DFT results

Calculations on vacancy-mediated migration of Bi in copper [Fm-3m] (on Cu's site, paired with a vacancy of Cu) with RPBE on r2SCAN geometries (remark: not checked against measurements) yield a migration barrier (in all three dimensions) of 0.77 eV, a top of the highest hop in which the guest moves (above the lowest guest-vacancy pair) of 0.24 eV and a solute-vacancy binding energy (positive if they attract) of 0.53 eV. With rev-vdW-DF2, we obtain for an ordered monolayer of the amine C6H7N (R-NH2 → RNH2*, R = phenyl) on bare ZnO(10-10) in the wurtzite structure (2.39 molecules per nm², 2 per cell) (remark: not checked against measurements) a reaction energy per molecule (from the uncoated surface and the gas, negative if favourable) of -1.68 eV and a reaction energy per area (from the uncoated surface and the gas, negative if favourable) of -4.0 eV/nm². With HSE06 on r2SCAN+rVV10 geometries, we obtain for wurtzite AlN with Fe on 16.7% of the cation sites (stress-free, one quasi-random Al40Fe8N48 cell, uniform polarization reversal through the layered hexagonal structure) (remark: an electronic state is unsure; a structure wasn't relaxed in its final electronic state) a calculated band gap (at the transition state) of 1.92 eV. Calculations on wurtzite AlN with 16.7% Zn and 16.7% Zr on the cation sublattice ((0001) film at 0% biaxial strain, one quasi-random Al32Zn8Zr8N48 cell, lowest unconstrained path found for polarization reversal in 48 formula units) with r2SCAN+rVV10 (remark: not checked against measurements) yield a switching barrier of 73.3 meV per formula unit. With r2SCAN+rVV10, we obtain for the reaction Si-H + HCl → Si-Cl + H2 of one molecule with one Si-H bond in silicon (amorphous, hydrogenated, 10 at.% H, cell formula H₁₂Si₁₀₈) (at one 1.5 Å bond picked as typical, with the attacked Si bonded to H at 1.50, Si at 2.33, Si at 2.35 and Si at 2.48 Å, and the leaving H to 1 Si) (remark: a learned potential made the glass; some cells of the glass have a lower form) a zero-point correction to the energy of the molecule beside the bond before it reacts (relative to the free gas and the empty glass) of 0.05 eV, a zero-point correction to the transition-state energy (relative to the free gas and the empty glass) of 0.01 eV and a zero-point correction to the reaction energy (from the free gas and the empty glass, with the by-product removed to the gas) of -0.07 eV. With RPBE//rev-vdW-DF2, we obtain for CH₃OH* → CH₃* + OH* on D0₂₃ ZrAl₃(110) (Al-terminated) (remark: not checked against measurements) a reaction energy (each species adsorbed separately) of -1.74 eV. With r2SCAN, we obtain for an O atom (bonded to 3 In and 1 Zn; 3.85 Å from the defect) at interstitial H (charge -1; as a hydroxyl; nearest metals Zn at 2.5 Å, In at 2.6 Å, In at 2.8 Å, In at 2.9 Å and In at 3.3 Å) in amorphous oxide with a metal composition of In:Ga:Zn = 10:1:1 (remark: not checked against measurements; a learned potential made the glass; it may ionize in a larger cell; metals trap two of the electrons, and in HSE06 such forms are almost never as stable as charge +1; without the cell's charged background, about 0.2 eV higher per unit of positive charge; with the core hole its sign may differ) an initial-state O 1s binding-energy shift (relative to its element's mean in the defect-free film) of -0.42 eV and an initial-state O 1s binding-energy shift (relative to the same atom without the defect) of 0.04 eV. Calculations on interstitial O near the interface of orthorhombic HfO2(100) on amorphous SiO2 (1.2 Å into the amorphous SiO2 from interface 1, bonded to 2 O at charge +2, bonded to 1 Hf + 1 Si at charge -2, Fermi level at the VBM of orthorhombic HfO2, against O2 molecules) with r2SCAN (remark: one site in one model; not checked against measurements) yield a formation energy (charge 0) of 0.83 eV and a formation energy (charge -1) of 2.66 eV. Calculations on O interstitial in amorphous In-Ga-Zn-O (In:Ga:Zn = 2:1:2) (at a site where it rests at charge 0 as a peroxide ion, with O bonded to Ga at 2.12 Å, In at 2.23 Å, and O bonded to Ga at 1.94 Å, Zn at 1.97 Å) with HSE06 (relaxed in HSE06) (remark: a learned potential made the glass; not checked against measurements, and a related check on crystals missed; one site in one model; includes a lasting rearrangement of the glass; the glass itself moved as HSE06 relaxed it) yield a transition level below conduction band (0/-1) of 0.58 eV, a transition level below conduction band (-1/-2) of 1.40 eV, a transition level above valence band (0/-1) of 1.85 eV and a transition level above valence band (-1/-2) of 1.02 eV. With rev-vdW-DF2, we obtain for the reaction Al(acac)Cl2* → Al(acac)Cl* + Cl* on Al-terminated Ni2Al3(10-11) (acac: acetylacetonate) (remark: this method missed its lab check) an activation barrier from the adsorbed reactant of 0.10 eV and an energy of the transition state relative to the gas-phase reactant of -2.74 eV. With PBEsol, we obtain for randomly placed Ga atoms on W sites in W [Im-3m] (3.0 per 100 lattice sites) a typical distance from Ga to the nearest Ga of 5.33 Å, a typical distance from Ga to the nearest W of 2.74 Å and a typical distance from W to the nearest W of 2.71 Å. Calculations on vacancy-mediated migration of Nb in zirconium carbide [Fm-3m] (on Zr's site, paired with a vacancy of Zr) with r2SCAN yield a Bader charge of Nb (at the transition state) of 1.15 e, a magnetic moment of Nb (at the transition state) of 0.34 μB, a relaxation volume (at the transition state) of 3.9 Å³ and a shortest Nb-C distance (at the transition state) of 2.05 Å. Calculations on the reaction Zn(CH3)2(g) → ZnCH3* + CH3* (dissociative adsorption; ZnCH3 goes to the P atom and CH3 to the In atom) at two bonded surface atoms (bare In and bare P) on clean (111)A surface of InP with 2×2 reconstruction (1.80 nm² cell) with HSE06-D3(BJ)//r2SCAN+rVV10 (remark: not checked against measurements) yield an adsorption energy before reaction (negative if bound) of -0.65 eV and a reaction energy (from the separated reactants to the product) of -2.04 eV. With rev-vdW-DF2, we obtain for the reaction Al(C2H5)2Cl* → Al(C2H5)2* + Cl* on Al/Cu-terminated η2-CuAl(001) (axes b < c < a) (remark: this method missed its lab check) an activation barrier from the adsorbed reactant of 0.63 eV and an energy of the transition state relative to the gas-phase reactant of -1.16 eV. Calculations on the reaction SiH2I2* → SiH2I* + I* on Si-terminated CoSi2(111) precovered with 2.7 Me-amd per nm² (1.49 nm² cell, Me-amd: N,N'-dimethylacetamidinate) with harmonic transition-state theory on r2SCAN+rVV10//rev-vdW-DF2 (remark: the same calculation in rev-vdW-DF2 missed its lab check on clean surfaces' barriers; the layer rearranges into a lower form than its reference; an adsorbed state may be short-lived; the layer has a lower arrangement that the search missed; the barrier may be too low, as DFT didn't follow the whole path) yield a log10 of the backward rate constant in s⁻¹ (300 °C, per site at unit coverages) of -3.0. Calculations on a La-for-Zr substitution complexed with a H interstitial (La_Zr–Hᵢ) in ordered Hf₀.₅Zr₀.₅O₂ [Pc] (an ordered alloy, in its lowest form at each charge) with r2SCAN (remark: not checked against measurements) yield a transition level above valence band (0/-2) of 3.03 eV, a pressure coefficient of the transition level's height above the valence band (0/-2) of 4 meV/GPa and a pressure coefficient of the transition level's depth below the conduction band (0/-2) of 9 meV/GPa.